We ran DFT (r2SCAN) on N solute atom in the Σ7 (321)/[-111] symmetric tilt GB in face-centred cubic Rh (most stable interstitial site, one solute atom per 0.81 nm²) (remark: this method missed its lab check) and found that its segregation energy from an interstitial site in bulk Rh (negative if bound) is -0.95 eV.
We ran DFT (r2SCAN) on an O atom (bonded to 3 In; 3.25 Å from the defect) at an O vacancy holding one H (charge -1; as H on metal; the missing O was bonded to 3 In and 1 Ga; nearest metals Ga at 1.6 Å, In at 2.2 Å, In at 2.4 Å, In at 2.5 Å and Ga at 3.4 Å) in amorphous oxide with a metal composition of In:Ga:Zn = 2:1:2 (remark: not checked against measurements; a learned potential made the glass; the structure isn't a minimum in HSE06; it may ionize in a larger cell; metals trap two of the electrons, and in HSE06 such forms are almost never as stable as charge +1; without the cell's charged background, about 0.2 eV higher per unit of positive charge; with the core hole its sign may differ) and found that its initial-state O 1s binding-energy shift (relative to its element's mean in the defect-free film) is -0.59 eV and its initial-state O 1s binding-energy shift (relative to the same atom without the defect) is -0.13 eV.
When the band of the O-H stretch of weakly hydrogen-bonded OH bonded to Si (one mode per cell) at the reacting site before the step O-HfCl3* + H2S → O-HfCl2(SH)* + HCl (earlier: HfCl4 binds at O-H and loses Cl as HCl) on α-cristobalite SiO2(101) with 4.9 single silanols per nm² (1.6 nm² cell) is calculated with rev-vdW-DF2, the mean length of the stretching bonds is 0.981 Å.
When a vacancy of O next to a vacancy of O in rutile GeO2 (P42/mnm) (charge 0) is calculated with DFT (r2SCAN) (remark: such values missed their lab check), the initial-state Ge 2p binding-energy shift from the perfect crystal (one atom 1.3 Å from the defect's centre) is -0.15 eV, the initial-state Ge 2p binding-energy shift from the perfect crystal (one atom 1.4 Å from the defect's centre) is -0.54 eV, the initial-state O 1s binding-energy shift from the perfect crystal (mean over 2 atoms 2.3 Å from the defect's centre) is 0.07 eV, the initial-state O 1s binding-energy shift from the perfect crystal (mean over 2 atoms 2.4 Å from the defect's centre) is -0.17 eV, the initial-state Ge 2p binding-energy shift from the perfect crystal (one atom 3.1 Å from the defect's centre) is -0.09 eV and the initial-state O 1s binding-energy shift from the perfect crystal (one atom 3.1 Å from the defect's centre) is -1.02 eV.
We ran DFT (r2SCAN) on the 18 Zn atoms in amorphous oxide with a metal composition of In:Ga:Zn = 1:2:1 (defect-free, quenched sample 3) (remark: not checked against measurements; a learned potential made the glass) and found that its mean initial-state Zn 1s binding-energy shift (of the 11 bonded to 4 O, relative to the mean of all) is 0.00 eV and its mean initial-state Zn 1s binding-energy shift (of the 6 bonded to 5 O, relative to the mean of all) is -0.13 eV.
We ran transition-state theory on optB88-vdW//r²SCAN+rVV10 (no better than guessing on published processes) on the initial uptake of BCl3 with no inhibitor on bare Si(100), with buckled dimers (p(2×2)) versus amorphous Si3N4 with 4.3 NH2 and 4.3 NH per nm² (precursor at 10 Pa) (remark: r2SCAN+rVV10 missed its lab check on sticking probabilities; first steps on ideal surfaces, not a film's selectivity; one patch of a glass that a learned potential made; the slab has a lower form; this approach missed its lab check on selectivity; uptake on bare Si may be too high) and found that its log10 of the uptake rate on bare Si over that on Si3N4 (400 °C) is -0.2.
When a Si atom (in Cl2HSi; bonded to H and 2 Cl, and to Ni of the surface) of reacted SiHCl3 (split into Cl2HSi (on Ni) and Cl (on Al and Ni)) on bare NiAl(110) (coverage 1.08 per nm²) is calculated with PBEsol ΔSCF on r²SCAN+rVV10 geometries (remark: its lab check passed, but had no case like this; other products may be lower), the core-level Si 2p3/2 binding energy (from the Fermi level, calibrated to one measured line) is 100.99 eV.
We ran transition-state theory on ωB97M-V//PBE0-D3(BJ) on the gas-phase reaction NiHCl → Ni + HCl (remark: not checked against measurements; the program warned about an electronic state) and found that its log10 of the high-pressure rate constant in s⁻¹ (200 °C) is -6.9, its log10 of the high-pressure rate constant in s⁻¹ (300 °C) is -3.3 and its log10 of the high-pressure rate constant in s⁻¹ (400 °C) is -0.9.